Computed values

Within r²SCAN, a neutral missing molybdenum atom in Mo2Ta2C3 [P-1] (supercell of 28 atoms) is found to have a density of states within about 0.4 eV of the Fermi energy of 0.380 states/eV per atom.
As substituting for Nb in L12 NbRu3 [Pm-3m] (1 in 8) was studied in GGA-PBEsol, where its density of states within about 0.4 eV of the Fermi energy equals 1.078 states/eV per atom.
A neutral molybdenum antisite on the niobium site in Mo2VNb [Fm-3m] (supercell of 32 atoms) was studied in r²SCAN, where its density of states within about 0.4 eV of the Fermi energy equals 0.692 states/eV per atom.
A neutral missing rhodium atom in Cu4RhTi [F-43m] (supercell of 24 atoms) was studied in LDA, where its density of states within about 0.4 eV of the Fermi energy equals 0.618 states/eV per atom.
A neutral missing nickel atom (site 2 of 2) in Ni2Nb [P63/mmc] (supercell of 36 atoms) was studied in SG4, where its density of states within about 0.4 eV of the Fermi energy equals 1.379 states/eV per atom.
Al2Mo3CrV6 [I4mm] was studied in HSE, where its density of states within about 0.4 eV of the Fermi energy equals 0.523 states/eV per atom and its enthalpy of mixing ΔH_mix from the P4/mmm end members V3Cr2Al and V3Mo2Al equals 19.86 meV/atom.
Within r²SCAN+SOC, a neutral missing sulfur atom (site 3 of 5) in NbZr2Hf2S10 [P-3m1] (supercell of 45 atoms) is found to have a density of states within about 0.4 eV of the Fermi energy of 0.360 states/eV per atom.
Within r²SCAN, Cu6Pt3NiSc6 [P-6] is found to have a density of states within about 0.4 eV of the Fermi energy of 0.650 states/eV per atom and an enthalpy of mixing ΔH_mix from the P-62m end members Sc3Ni2Cu3 and Sc3Pt2Cu3 of 4.412 meV/atom.
The neutral copper self-interstitial in Cu8CaAs4 [I4/m] (supercell of 26 atoms) was studied in HSE, where its density of states within about 0.4 eV of the Fermi energy equals 0.205 states/eV per atom.
Within r²SCAN+SOC, a neutral missing molybdenum atom (site 1 of 3) in Mo6WTa [P4/mmm] (supercell of 32 atoms) is found to have a density of states within about 0.4 eV of the Fermi energy of 0.572 states/eV per atom.
Within SG4, La3PtSi3 [P-1] is found to have a density of states within about 0.4 eV of the Fermi energy of 0.715 states/eV per atom.
B1 HfC was studied in mBEEF, where its density of states within about 0.4 eV of the Fermi energy equals 0.122 states/eV per atom.
A neutral missing gold atom in Sn2AuPdLa [P4/nmm] (supercell of 30 atoms) was studied in r²SCAN, where its density of states within about 0.4 eV of the Fermi energy equals 0.438 states/eV per atom.
Within MS1, Ni3CuSr2Sb4 [C222] is found to have a density of states within about 0.4 eV of the Fermi energy of 0.469 states/eV per atom.
Within r²SCAN+rVV10, a neutral nitrogen interstitial in Al6Cu3Sr2 [P31m] (supercell of 33 atoms) is found to have a density of states within about 0.4 eV of the Fermi energy of 0.395 states/eV per atom.
A substitutional nickel impurity at the tin site in L12 SnPt3 [Pm-3m] (1 of 8 replaced) was studied in GGA-PBEsol, where its density of states within about 0.4 eV of the Fermi energy equals 0.598 states/eV per atom, its electron spin polarization in an energy window around E_F equals -21.81 % and its max. atomic spin moment m_s equals 1.020 μB.
Co4Hf3Si4 [Immm] was studied in HSE, where its density of states within about 0.4 eV of the Fermi energy equals 0.410 states/eV per atom.
Within HSE, a neutral zinc antisite on the silver site in Zn4Ag [C2/m] (supercell of 30 atoms) is found to have a density of states within about 0.4 eV of the Fermi energy of 0.255 states/eV per atom.
Within optPBE-vdW, a substitutional vanadium impurity at the tantalum site (next to 8 Mo and 6 Ta) in Mo5Ta3 [I4mm] (1 of 12 replaced) is found to have a density of states within about 0.4 eV of the Fermi energy of 0.552 states/eV per atom.
Within GGA-PBEsol, In substituting for Pd in PdTe5 [P2/m] (1 in 4) is found to have a density of states within about 0.4 eV of the Fermi energy of 0.477 states/eV per atom.
Zr2In9 [P-3m1] was studied in r²SCAN, where its density of states within about 0.4 eV of the Fermi energy equals 0.413 states/eV per atom.
Within LDA, AgNi5Se8 [I-4m2] is found to have a density of states within about 0.4 eV of the Fermi energy of 0.657 states/eV per atom.
A substitutional sulfur impurity at the phosphorus site (4-fold site) in Pt7MnSr2P3 [F222] (1 of 6 replaced) was studied in r²SCAN+rVV10, where its density of states within about 0.4 eV of the Fermi energy equals 0.305 states/eV per atom, its electron spin polarization in an energy window around E_F equals 11.98 %, its net spin magnetisation per cell equals 9.817 μB and its max. atomic spin moment m_s equals 4.376 μB.
Within GGA-PBEsol, Ge substituting for Al (next to 8 Al and 4 W) in W2RuAl5 [P4/mmm] (1 in 20) is found to have a density of states within about 0.4 eV of the Fermi energy of 0.619 states/eV per atom.